formula & symmetry & case & theory & remark & result \\
\hline
clean a-InGaZnO4 slab & - & Zn atom (bonded to 2 C, and to O and Zn of the surface) of intact adsorbed ZnMe2, coverage 0.86 per nm² & r2SCAN ΔSCF on r2SCAN+rVV10 geometries & not checked against measurements; one small patch, and a learned potential made the glass; at best metastable, as a reacted form is lower & core-level Zn 2p3/2 binding-energy shift (relative to Zn bonded to 2 C in gaseous ZnMe2) -0.63 eV; initial-state part of the Zn 2p3/2 shift (relative to Zn bonded to 2 C in gaseous ZnMe2) 0.67 eV; final-state (screening) part of the Zn 2p3/2 shift (relative to Zn bonded to 2 C in gaseous ZnMe2) -1.30 eV \\
the gas-phase reaction Nb(OEt)5 + NH3 → Nb(NH2)(OEt)4 + EtOH & - & - & transition-state theory on r2SCAN-D4//PBE0-D3(BJ) & not checked against measurements; the saddle lies below the separated products; the barrier from the reactants' complex may be much higher & log10(k′/s⁻¹), with k′ the pseudo-first-order rate constant at 100 Pa co-reactant and 200 °C 0.2; log10(k′/s⁻¹), with k′ the pseudo-first-order rate constant at 100 Pa co-reactant and 300 °C 0.5; log10(k′/s⁻¹), with k′ the pseudo-first-order rate constant at 100 Pa co-reactant and 400 °C 0.7 \\
indium gallium oxide (amorphous, 1 In per 5 Ga) & - & O atom (bonded to 3 Ga; to 1 In and 2 Ga without the defect; 2.67 Å from the defect) at an O vacancy holding one H (charge -1; as H on metal; the missing O was bonded to 3 Ga; nearest metals Ga at 1.8 Å, Ga at 1.9 Å, Ga at 2.2 Å, Ga at 3.3 Å and Ga at 3.9 Å) & r2SCAN meta-GGA & not checked against measurements; a learned potential made the glass; metals trap two of the electrons, and in HSE06 such forms are almost never as stable as charge +1; without the cell's charged background, about 0.2 eV higher per unit of positive charge; with the core hole its sign may differ & initial-state ΔBE(O 1s) vs. the O mean in the defect-free film -0.28 eV; O 1s binding energy shift in the initial-state approximation, relative to the same atom without the defect -0.22 eV \\
amorphous oxide with a metal composition of In:Ga:Zn = 4:2:3 & - & O atom (bonded to 4 In at 2.10 to 2.32 Å), defect-free, quenched sample 1 & LAK on r2SCAN geometries & such values missed their lab check; a learned potential made the glass; the sign means little, as η is near 1 & ¹⁷O quadrupolar coupling constant C_Q -1.89 MHz \\
Co(C2H4)Cl(a) → CoCl(a) + C2H4(a), CoAl(110), Al/Co termination & - & - & rev-vdW-DF2 & this method puts whole depositions too far uphill; the program warned about an electronic state & reaction energy for separately adsorbed reactants and products -0.34 eV \\
amorphous Al2O3 film surface with an areal OH density of 7.2/nm² & - & reaction O-H* + HfCpCl3 → O-HfCl3* + CpH (HfCpCl3 = trichloro(cyclopentadienyl)hafnium), 1.11 nm² cell & ωB97M-V//r2SCAN+rVV10 & r2SCAN+rVV10 missed its lab check on barriers; a higher saddle may lie on the way; includes a surface proton's move; one patch of a glass that a learned potential made; other bonds change too; the slab has a lower form & activation energy Ea referenced to the adsorbed state 1.46 eV \\
Ti-doped (21-31) twin boundary in hcp Ru & - & substituting for Ru, 1.07 solute atoms per nm² & LAK + Landauer transport & the same calculation in r2SCAN missed its lab check on pure metals' clean boundaries; may not be converged & ΔRA relative to the clean boundary 0.030 fΩ m²; area-specific resistance 0.809 fΩ m²; mean reflection coefficient for electrons 55.1 %; Landauer G/A 0.6818 ×10¹⁵ S/m² \\
CrB-type tantalum monoboride & - & (101) top surface, current in that plane and perpendicular to [10-1], single crystal with fully diffuse surfaces & r2SCAN + a Boltzmann size-effect model & not checked against measurements; its bulk resistivity comes from a calculation that missed its lab check & ρ_film (5 nm, 295 K) 18.2 uOhm cm; ρ_film (10 nm, 295 K) 13.5 uOhm cm; ρ_film (20 nm, 295 K) 10.8 uOhm cm \\
transition state for diffusion of H into the Si-terminated tetragonal WSi2(112) surface & - & 1.2 H atoms/nm², between its most stable site on the surface and that up to 2.15 Å deep & rev-vdW-DF2 & - & max. host atom displacement 0.46 Å; elastic strain energy stored in the host lattice 0.71 eV \\
gas-phase reaction Ge(OMe)4 + H2O → Ge(OH)(OMe)3 + MeOH & - & - & ωB97M-V//PBE0-D3(BJ) & not checked against measurements & ΔH(298 K) of reaction 1.7 kJ/mol; reaction Gibbs energy, ΔrG, at T = 298 K and p = 1 bar -7 kJ/mol; reaction Gibbs energy, ΔrG, at T = 500 K and p = 1 bar -14 kJ/mol; reaction Gibbs energy, ΔrG, at T = 700 K and p = 1 bar -21 kJ/mol \\
gas-phase dissociative ionization e⁻ + SbMe → Sb⁺ + CH3 + 2 e⁻ & - & - & CCSD(T)//ωB97X-D3(BJ) & not checked against measurements; an atom's spin-orbit lowering may be too small & 0 K thermochemical threshold energy 10.68 eV \\
V–O bond cleavage in VO(OH)2-OVO(OH)2 (a cluster model of V2O5) by HF in aqueous solution & - & 3 further explicit waters, etchant at 1 mol/L, a path on which the metal first binds the new group & ωB97M-V/C-PCM//B3LYP-D4 & this method missed its lab check; the metal has fewer neighbors than in many solids, so may react far more easily than its film; the metal may hold too few waters; ωB97M-V's barriers on metals are below measured ones; forms with a further bridge, which can be much lower, were left out & activation free energy at 25 °C (largest rise from the reactants or any earlier minimum) 73.7 kJ/mol; base-10 logarithm of the per-bond Eyring rate in s⁻¹ at 25 °C and an etchant concentration of 1 mol L⁻¹ -0.1 \\
10-cation-layer rutile (P42/mnm) TiO2(100) slab in vacuum & - & bare & r2SCAN+rVV10 & not checked against measurements & in-plane polar displacement of cations relative to anions at the film centre (magnitude) 0.055 Å; absolute value of the out-of-plane polar displacement u_OOP (cations relative to anions, slab centre) 0.000 Å \\
COH adsorbed on Si-terminated IrSi(011) (axes b < a < c) & - & - & r2SCAN+rVV10//rev-vdW-DF2 & the same calculation in rev-vdW-DF2 missed its lab check & formation energy referenced to gas-phase CH4, H2O and H2 2.09 eV \\
orthorhombic Ni2Lu3Ge3 & Cmcm & r2SCAN structure, axes a < b < c & DFT (PBEsol) & - & ballistic conductance per unit area across the (111) plane 0.310 ×10¹⁵ S/m² \\
the gas-phase dissociative electron attachment e⁻ + YCl2(NCO) → YCl(NCO)⁻ + Cl & - & - & PBE0-D3(BJ)//ωB97X-D3(BJ) & not checked against measurements & 0 K thermochemical threshold energy 3.82 eV \\
clean (110) surface of tungsten & - & C atom (bonded to H and 2 C) of intact adsorbed RuCp2, coverage 0.88 per nm² & r2SCAN ΔSCF on r2SCAN+rVV10 geometries & not checked against measurements; partly dissociated, with a bond stretched by over 18% & C 1s core-level shift relative to C bonded to H, 2 C and Ru in gas-phase RuCp2 (adsorbate-free surface's work function added) -0.94 eV; initial-state part of the C 1s shift (relative to C bonded to H, 2 C and Ru in gaseous RuCp2, after adding the adsorbate-free surface's work function) 2.08 eV; final-state (screening) part of the C 1s shift (relative to C bonded to H, 2 C and Ru in gaseous RuCp2, after adding the adsorbate-free surface's work function) -3.02 eV \\
O_i at the Σ3 (112)[1-10] STGB in CsCl-type RuAl & - & 2.29 solute atoms per nm² & r2SCAN meta-GGA & - & minimum O-Al internuclear distance 1.81 Å; minimum O-Ru internuclear distance 2.19 Å; O solute Bader net charge -1.50 e; Δδn (normal expansion, relative to clean GB) 0.09 Å \\
isolated neutral Fe–Mo diatomic system & - & lowest electronic state found, relative to the separate atoms & scalar-relativistic ωB97M-V & not checked against measurements & pair potential V(r) at r = 0.25 Å 11074.8 eV; pair potential V(r) at r = 0.3 Å 7194.6 eV; pair potential V(r) at r = 0.35 Å 4802.1 eV; pair potential V(r) at r = 0.4 Å 3346.8 eV; pair potential V(r) at r = 0.45 Å 2392.3 eV; pair potential V(r) at r = 0.5 Å 1747.9 eV \\
wurtzite AlN co-doped with Ca (16.7% of cation sites) and Ge (16.7% of cation sites) & - & stress-free, one quasi-random Al32Ca8Ge8N48 cell & r2SCAN+rVV10 & this method missed its lab check & high-frequency dielectric constant perpendicular to the c axis 4.70; high-frequency dielectric constant parallel to the c axis 4.82 \\
dissociative attachment process e + GaFCl → F + GaCl⁻ in the gas phase & - & - & B2GP-PLYP-D3(BJ)//ωB97X-D3(BJ) & not checked against measurements & 0 K thermochemical threshold energy 2.92 eV \\
single Mg-for-Rh substitution in the uppermost atomic plane of Rh(100) & - & - & rev-vdW-DF2 & this method missed its lab check on pure metals & Mg_Rh defect formation energy with chemical potentials from solid Mg and solid Rh -1.61 eV; segregation energy relative to the equivalent site 3.7 Å below the surface (negative if this site is favored) -0.98 eV \\
amorphous In-Zn oxide (In:Zn = 5:1) & - & In atom (neighbours O at 2.05, 2.14, 2.20, 2.26 and 2.32 Å; nearest metal In at 3.29 Å; 3.48 Å from the defect) at an O vacancy (charge +1; the missing O was bonded to 3 In; nearest metals In at 2.3 Å, In at 2.4 Å, In at 2.8 Å, In at 3.0 Å and In at 3.2 Å) & HSE06 on r2SCAN geometries & a learned potential made the glass; it may ionize in a larger cell; this form is never the stable one in HSE06 & s contribution to the local spin moment in the PAW sphere 0.006 electrons; np↑ − np↓ within the atomic PAW sphere 0.000 electrons; net spin of d character in the atom's projector augmented-wave sphere 0.000 electrons \\
hydroxylated monoclinic HfO2(-111) slab with surface densities of 2.3 terminal OH, 2.3 bridging OH and 2.3 H2O per nm² & - & etch step *Hf + *OH + HF(g) + NH3(g) → *Hf-F + H2O(g) + NH3(g) (HF turning OH into H2O, with NH3 as the proton's relay), 1.31 nm² cell & r2SCAN+rVV10 & - & zero-point contribution to E_coads of both molecules before reaction 0.19 eV; zero-point energy correction to the reaction energy, from separated reactants to separated products -0.02 eV \\
CF3C(O)CC(O)CF(O)O on the (111) surface of copper & - & - & RPBE//rev-vdW-DF2 & the same calculation in rev-vdW-DF2 missed its lab check & formation energy relative to H2O(g), CH4(g), HF(g) and H2(g) 14.47 eV \\
SiH3SiHSiH3 on Si-terminated CoSi2(111) with 16.1 preadsorbed Si atoms per nm² & - & 1.12 nm² cell & r2SCAN+rVV10//rev-vdW-DF2 & the same calculation in rev-vdW-DF2 missed its lab check on clean surfaces; a bond is so stretched that an adsorbate may be little more than its pieces; an adsorbed state may be short-lived & adsorption energy difference from the bare surface (positive if weaker) 0.92 eV \\
amorphous SiOCN with 11 at.% H (Si40O40N18C10H14 model) & - & reaction Si-O + NH3 → Si-NH2 + H-O of one molecule with one Si-O bond, at one 1.63 Å bond picked as typical, with the attacked Si bonded to 1 O, 2 N and 1 C, and the leaving O to 2 Si at an angle of 114° to the bond & r2SCAN on r2SCAN+rVV10 geometries & barely checked against measurements; the glass is a bond-switching model; probably about 0.2 eV too low, to judge by coupled cluster on molecules & reaction barrier measured from the free molecule and the empty glass 2.40 eV; ΔE‡ relative to the molecule's lowest minimum beside the bond 2.91 eV \\
silanol-terminated SiO2 (α-cristobalite, (101) face) with 4.9 single ≡Si–OH sites per nm² & - & C atom (in C9H24HfN3; bonded to 2 H, N and C; one of 3 alike) of the adsorbed product of the step O-H* + Hf(NEtMe)4 → O-Hf(NEtMe)3* + HNEtMe, coverage 0.61 per nm² & PBEsol ΔSCF on r2SCAN+rVV10 geometries & its lab check passed, but had no case like this; the product may have lower forms & C 1s core-level binding energy (CLBE, from the surface's pre-adsorption vacuum level, aligned to one measured peak) 290.82 eV \\
gaseous Rh(SiH3)(CO)4 & - & name: tetracarbonyl(silyl)rhodium & binary-encounter-Bethe (BEB) theory on Hartree-Fock orbitals with an ωB97M-V threshold & not checked against measurements; Hartree-Fock's electronic state may differ from DFT's & Maxwellian electron-impact ionization rate coefficient at Te = 2 eV 4.7e-16 m³/s; Maxwellian electron-impact ionization rate coefficient at Te = 3 eV 3.3e-15 m³/s; Maxwellian electron-impact ionization rate coefficient at Te = 5 eV 2.1e-14 m³/s; Maxwellian electron-impact ionization rate coefficient at Te = 10 eV 1.1e-13 m³/s \\
polar orthorhombic (Pca21) Hf0.5Zr0.5O2 with La on 6.25% of the cation sites and compensating vacancies on 1.56% of the O sites & - & (111) film at -1% biaxial strain, one quasi-random Hf15Zr15La2O63 cell, uniform polarization reversal with the polar and spacer layers swapping roles & r2SCAN meta-GGA & the same calculation in r2SCAN+rVV10 missed its lab check; real films switch at far lower fields & intrinsic Ec from the steepest slope of the path (forward) 8.6 MV/cm; intrinsic Ec from the steepest slope of the path (backward) 5.2 MV/cm \\
SiCl3N(CH3)2 adsorbate on NiSi2(111), Si-terminated & - & - & r2SCAN+rVV10//rev-vdW-DF2 & the same calculation in rev-vdW-DF2 missed its lab check & E_ads (negative if bound) -0.63 eV; formation energy relative to CH4(g), NH3(g), SiH4(g), HCl(g) and H2(g) -1.64 eV \\
cubic yttrium(III) oxide & Ia-3 & O monovacancy adjacent to substitutional Si on the Y site (V_{O}–Si_{Y}), in its lowest form at each charge & HSE06 hybrid DFT & an unsure charge correction; not checked against measurements & relaxation volume (charge state +3, electron reservoir at the VBM) -8.6 Å^3; relaxation volume in charge state +3 with the Fermi level at the conduction band minimum 5.3 Å^3 \\